DFT results

1. diamond cubic Si, oxygen at an interstitial site next to oxygen at an interstitial site, Cs-symmetric defect, net charge 0: r²SCAN mean separation of one of the defect's two oxygen atoms from 2 neighbouring silicon atoms in a cell of 64 lattice sites sampled at one k-point 1.634 Å, average O–Si bond length (2 bonds) for the second of the defect's two O atoms (64-site supercell, single k-point) 1.641 Å, net integrated spin magnetization 0 μB